Computed values

According to harmonic transition-state theory on rev-vdW-DF2, the reaction Al(C2H5)2(Cp)* → Al(C2H5)2* + (Cp)* on Al-terminated D023-ZrAl3(110) (remark: this method missed its lab check on barriers; a reactant or product has no intact minimum) has a log10 of the forward rate constant in s⁻¹ (200 °C) of 8.0, a log10 of the forward rate constant in s⁻¹ (300 °C) of 8.9, a log10 of the forward rate constant in s⁻¹ (400 °C) of 9.6 and a log10 of the reaction probability per collision from the gas (300 °C) of 0.0. According to r²SCAN+rVV10, the etch step *GaCl2 + Cl2(g) → *GaCl2-Cl + Cl (on 1 P), where Cl is shared with Ga (Cl2 splitting its Cl-Cl bond; once the site has reacted with 2 Cl2) on unpassivated GaP(110) surface (1.25 nm² cell) (remark: the molecule first splits at other atoms; the saddle covers only a later part of the step; charges from the smooth valence density) has a total Bader charge of the atoms that came from the gas (at the transition state) of -1.15 e. At the level of a mean-field microkinetic model on r²SCAN+rVV10//rev-vdW-DF2 (worse than guessing on published processes), thermal ALD of Ni on Ni(111) from Ni(tmeda)Cl2, then N2H4 (doses: 10 Pa for 2 s then 100 Pa for 10 s, with 5 s purges, tmeda: tetramethylethylenediamine) (remark: this model missed its lab check; the model has no sink for the precursor's carbon, so any that stays limits growth; the precursor may be bound too weakly, as this method favours another spin; saturation is unsure, as dense layers rebuild the surface; no growth of Ni, with solid C favoured; that may be false, as this functional puts deposition too far uphill) shows a net Ni growth per cycle (100 °C) of 0.00 atoms/nm². At the r²SCAN with semicore states level, a Ga atom (bonded to 4 O at 1.80 to 1.90 Å) in amorphous In-Ga-O with In:Ga = 1:5 (defect-free, quenched sample 7) (remark: such values missed their lab check; a learned potential made the glass) shows a quadrupole coupling C_Q of ⁷¹Ga of -20.4 MHz. At the LAK with a full core hole on r²SCAN geometries level, an O atom (neighbours Zn at 1.94 Å (which has 4 O), Zn at 2.04 Å (4 O), Zn at 2.05 Å (5 O), In at 2.06 Å (5 O)) in amorphous In-Zn-O with In:Zn = 1:5 (defect-free, quenched sample 4, 1 eV broadening, energy scale calibrated to ZnO's measured peak) (remark: not checked against measurements; a learned potential made the glass) shows a peak cross-section of the O K-edge absorption (1st of 2 peaks) of 1.02 Mb and a peak cross-section of the O K-edge absorption (2nd of 2 peaks) of 0.66 Mb. According to DD-PBE0 on HSE06 geometries, interstitial Ti in zinc-blende GaAs (F-43m) (charge +1, spin 3/2, about Td symmetry, nucleus: As with 4 Ga at 2.46 to 2.53 Å and 1 Ti at 2.85 Å, 2.85 Å from the atom with the most spin, mean of 6 alike) has a quadrupole coupling eQVzz/h of ⁷⁵As of -12.2 MHz and a net spin on the atom (in its Voronoi cell) of 0.086 electrons. At the PBEsol ΔSCF on r²SCAN+rVV10 geometries level, a Hf atom (bonded to 4 N, and to 2 O of the surface) of intact adsorbed Hf(NMe2)4 on hydroxylated monoclinic HfO2(001), with 7.6 bridging OH per nm² (coverage 0.95 per nm²) (remark: its lab check passed, but had no case like this; its calibration, in a metal, may not carry over; at best metastable, as a reacted form is lower; less sure for a transition metal in a compound) shows a core-level Hf 4f7/2 binding energy (from the vacuum level of the adsorbate-free surface, calibrated to one measured line) of 20.50 eV. According to r²SCAN on r²SCAN+rVV10 geometries, an antipolar o-Hf₀.₅Zr₀.₅O₂ (201) film (Pbca, freestanding, 8 cation layers thick) (indexed on a 10.0 × 5.2 × 5.1 Å cell, Hf and Zr in alternate planes, with 6 H2O taken up on each face per 75 Å² cell) (remark: not checked against measurements) has an energy relative to the bulk monoclinic (P21/c) phase and free H2O at 0 K of 2.8 meV per cation and an energy of the crystal that it was cut from relative to the bulk monoclinic (P21/c) phase of 40.9 meV per cation. At the PBEsol on HSE06 geometries level, F in an interstitial position paired with a substitutional B impurity at the Ge site in zinc blende Si₀.₅Ge₀.₅ (an ordered alloy, charge -1, spin 1/2, about Cs symmetry, nucleus: Si with 4 Ge at 2.36 to 2.41 Å, 2.36 Å from the atom with the most spin, mean of 2 alike) (remark: this charge is never the stable one; probably depends on the cell's size) shows a net spin on the atom (in its Voronoi cell) of 0.041 electrons. According to PBEsol, the band of the Hf-O stretch of OH bonded to Hf (the 3rd highest in wavenumber of 3 such; 2 modes per cell) at the reacting site after the step O-HfCl(OH)2* + H2O → O-Hf(OH)3* + HCl (earlier: HfCl4 binds at O-H and loses Cl as HCl, then H2O replaces the grafted group's Cl with OH, releasing HCl (twice)) on hydroxylated α-cristobalite SiO₂(101) (single silanols, 4.9 OH/nm²) (1.6 nm² cell) (remark: the product may have lower forms) has a mean length of the stretching bonds of 2.029 Å. At the LAK on r²SCAN geometries level, an O atom (bonded to 2 Ga and 1 Zn at 1.83 to 2.12 Å) in amorphous Ga-Zn-O with Ga:Zn = 2:1 (defect-free, quenched sample 6) (remark: such values missed their lab check; a learned potential made the glass) shows a quadrupole coupling C_Q of ¹⁷O of 3.74 MHz. At the detailed balance with unit sticking on r²SCAN+rVV10//rev-vdW-DF2 level, Al(C₂H₅)Cl₂ on the Al-terminated (101̄1) surface of Ni₂Al₃ (remark: the same calculation in rev-vdW-DF2 missed its lab check on binding energies) shows a log10 of the desorption rate constant in s⁻¹ (200 °C) of -8.5, a log10 of the desorption rate constant in s⁻¹ (300 °C) of -4.0 and a log10 of the desorption rate constant in s⁻¹ (400 °C) of -0.9. At the r²SCAN on r²SCAN+rVV10 geometries level, a free-standing (110) film of 4 cation layers cut from α-PbO2-type (Pbcn) SnO2 (indexed on a 4.7 × 5.7 × 5.2 Å cell, with 2 HF taken up on each face per 39 Å² cell) (remark: not checked against measurements; sensitive to the arrangement of H) shows a magnitude of the difference between its faces' vacuum levels of 0.00 eV. At the ωB97M-V/SMD//B3LYP-D4 level, the second TS of aqueous Al–N bond scission by the HF/H₃O⁺ pair in AlCl₂(H₂O)-NHAl(OH)₂(H₂O) (a molecular model of AlN) (3 further explicit waters, etchant at 1 mol/L, its parts already together, a path on which the metal first binds the new group; at this point: Al-N breaks) shows a Al-N Wiberg bond order (bond to the leaving group) of 0.08, an intrinsic atomic orbital charge on the central Al of 1.26 e and an intrinsic atomic orbital charge on the leaving N of -1.09 e. According to RPBE//r²SCAN+rVV10, the reaction Br* + H* → HBr(g) (recombinative desorption) at facing atoms of two dimer rows (Ge-Br and Sn-H) on otherwise clean Ge(001)-(2×1) surface (2.56 nm² cell) (remark: r2SCAN+rVV10 missed its lab check on barriers) has an activation barrier of 0.80 eV, a reverse barrier (from the adsorbed products) of 0.03 eV and an overall barrier (largest rise from any state to a later one, desorption included) of 0.80 eV. According to RPBE ΔSCF on r²SCAN+rVV10 geometries, a C atom (bonded to 2 H, N and C; one of 2 alike) of intact adsorbed HNEt2 on pristine ruthenium (0001) substrate (coverage 0.99 per nm²) (remark: not checked against measurements) has a core-level C 1s binding-energy shift (relative to C bonded to 2 H, N and C in gaseous HNEt2, after adding the adsorbate-free surface's work function) of -0.75 eV. According to TASK, interstitial C near the interface of Al2O3 on 4H-SiC(0001) (0.7 Å into the amorphous Al2O3 from interface 1, the Si face, (0001), of 4H-SiC against Al2O3, bonded to 1 C + 3 Si at charge +2, bonded to 4 Si at charge -2) (remark: one site in one model; includes a wider rearrangement of the stack; the defect moves or rebonds away from this site; its depth differs with its charge; the same calculation in HSE06 missed its lab check) has an effective correlation energy U (charge +1) of -1.79 eV. At the HSE06 level, interstitial Mo in 4H-SiC (P63mc) (4H polytype, charge +1, spin 1/2, about C3v symmetry, nucleus: C with 4 Si at 1.83 to 2.06 Å and 1 Mo at 2.19 Å, 2.19 Å from the atom with the most spin, mean of 3 alike) shows a principal ¹³C hyperfine value (smallest in size) of -4.34 MHz, a principal ¹³C hyperfine value (middle in size) of -5.87 MHz, a principal ¹³C hyperfine value (largest in size) of 11.1 MHz and a core-polarization part of the isotropic ¹³C hyperfine coupling of -6.01 MHz. According to RPBE on r²SCAN geometries, Ta-site Sb in amorphous Ir₄₅Ta₅₅ (mean over sites) (remark: the same calculation in r2SCAN missed its lab check; a learned potential made the glass; only 2 sites gave a value; sites were chosen for an easy hop of the host's atom) has an activation energy of the vacancy hop relative to Ta's own (barrier difference less binding) of -0.88 eV. At the r2SCAN level, N-on-O substitutional defect near the amorphous HfO₂/amorphous InGa₃Zn₂O₈ heterointerface (2.3 Å into the amorphous InGa3Zn2O8 from interface 1) (remark: one site in one model; shallow levels aren't counted; includes a wider rearrangement of the stack; a more oxidized form may be more stable; its depth differs with its charge) shows a stable charge with the Fermi level at the VBM of amorphous InGa3Zn2O8 of 5 e and a stable charge with the Fermi level at the CBM of amorphous InGa3Zn2O8 of -1 e. According to PBEsol, cubic Ni₃Al (Pm3̄m) (L12 structure, in shear on (111) along [11-2], other stresses relaxed) (remark: not checked against measurements; in PBEsol an instability sets in before the peak) has an engineering shear strain at the peak stress of 17.5 %. According to rev-vdW-DF2, solid Co(C7H10N2)2(C8H5F3NO)2 (C7H10N2 has SMILES CN(C)c1ccncc1, C8H5F3NO has SMILES [O-]C(=Cc1ccccn1)C(F)(F)F) (molecular crystal, space group P-1, 1 formula unit per primitive cell) (remark: this method missed its lab check on differences between like compounds; a free molecule has an imaginary mode) has a change in zero-point energy on sublimation of -5.6 kJ/mol. At the ωB97M-V//ωB97X-D3(BJ) level, gaseous VCp(OH) (name: (cyclopentadienyl)(hydroxo)vanadium) shows a ground-state spin multiplicity of 4. At the PBEsol level, Co (P63/mmc) (under a constant hydrostatic pressure of 4 GPa, in tension along [0001], other stresses relaxed, stress and strain counted from the hydrostatic state) (remark: past the first instability in PBEsol) shows a strain enthalpy (at 12.5% tensile strain) of 162.7 meV/atom, a strain enthalpy (at 15% tensile strain) of 220.8 meV/atom, a strain enthalpy (at 17.5% tensile strain) of 282.8 meV/atom, a strain enthalpy (at 20% tensile strain) of 347.5 meV/atom, a strain enthalpy (at 22.5% tensile strain) of 413.6 meV/atom and a strain enthalpy (at 25% tensile strain) of 480.3 meV/atom. At the r2SCAN level, Ga on Si's site in RhSi (Pnma) (remark: not checked against measurements) shows a solution energy (against bulk Ga and bulk Si) of 0.62 eV. According to harmonic transition-state theory on optB88-vdW//rev-vdW-DF2, the reaction Al(C2H5)3Cl* → Al(C2H5)2Cl* + C2H5* on Al/Cu-terminated η2-CuAl(001) (axes b < c < a) (remark: the same calculation in rev-vdW-DF2 missed its lab check on barriers) has a log10 of the forward rate constant in s⁻¹ (200 °C) of 7.0, a log10 of the forward rate constant in s⁻¹ (300 °C) of 7.9, a log10 of the forward rate constant in s⁻¹ (400 °C) of 8.5 and a log10 of the backward rate constant in s⁻¹ (300 °C, per site at unit coverages) of 1.7. According to r2SCAN, V_O defect in the interface region of a-La₂O₃ on a-SiO₂ (1.2 Å into the amorphous SiO2 from interface 1, total charge 0, reaction: Si-Si + H2 → Si-H + H-Si) (remark: one path at one site in one model; may include a change elsewhere in the stack; not checked against measurements) has an energy of the initial state relative to the neutral site alone and H2 in the gas of -0.02 eV, an energy of the transition state relative to the neutral site alone and H2 in the gas of 2.15 eV and an energy of the final state relative to the neutral site alone and H2 in the gas of -0.41 eV. At the DLPNO-CCSD(T)/CBS//B3LYP-D4 plus ωB97M-V/SMD solvation level, Si-Si bond cleavage in SiH₂(OH)-SiH₃ (a cluster model of silicon) by NH₂O⁻ in aqueous solution (3 further explicit waters, etchant at 1 mol/L, associative path) (remark: this method missed its lab check) shows a Gibbs energy barrier at 25 °C (largest rise from the reactants or any minimum reached first) of 32.7 kJ/mol and a log10 of the Eyring rate per bond in s⁻¹ (25 °C, 1 mol/L of etchant) of 7.1. At the r2SCAN level, an O atom (bonded to 4 In; 2.78 Å from the defect) at an O vacancy holding two H (charge +2; as one H on metal and a hydroxyl; the missing O was bonded to 4 In; nearest metals In at 2.1 Å, In at 2.3 Å, In at 2.5 Å, In at 2.6 Å and Ga at 3.3 Å) in amorphous In-Ga-Zn oxide (In:Ga:Zn = 4:1:1) (remark: such values missed their lab check; a learned potential made the glass) shows a quadrupole coupling C_Q of ¹⁷O of 2.02 MHz and a field-gradient asymmetry η of 0.47. According to PBEsol on HSE06 geometries, Au in an interstitial position in GaN (charge +2, spin 1/2, about Cs symmetry, nucleus: Ga with 4 N at 1.88 to 2.22 Å, 1 Au at 2.33 Å and 3 Ga at 2.57 to 2.73 Å, part of the defect, 3.54 Å from the atom with the most spin) (remark: the isotropic part lacks core polarization) has an isotropic ⁶⁹Ga hyperfine coupling a of 6.14 MHz and an axial ⁶⁹Ga hyperfine coupling b (A∥ = a + 2b) of -0.68 MHz. According to r²SCAN on r²SCAN+rVV10 geometries, a surface O atom (bonded to H and 3 Zn; donating an H bond to O; 1.7 Å below the adsorbate-free surface's top heavy atom) beside the adsorbed product of the step O-H* + TiCl4 → O-TiCl3* + HCl on hydroxylated wurtzite ZnO(10-10), with 3.0 terminal OH, 3.0 bridging OH and 3.0 H2O per nm² (coverage 0.75 per nm²) (remark: the product may have lower forms) has a Bader charge of O (ground state) of -1.32 e and a Bader charge of O (with the core hole, counting its charge) of -0.85 e. According to r²SCAN ΔSCF on HSE06 geometries, an N atom (bonded to 4 Ga at 1.92 to 1.97 Å; 3.2 Å from the defect's centre; 6.1 Å into the GaN from the interface at the N face (000-1) of GaN) at an N vacancy (charge -1; 6.2 Å into the GaN from the interface at the N face (000-1) of GaN) in a stack of pseudomorphic Al0.25Ga0.75N on GaN(0001) (remark: atoms' shifts narrowly missed their lab check; one small model of the interface; the alloy is an ordered stand-in) has a core-level N 1s binding-energy shift (relative to the same atom without the defect) of -0.60 eV.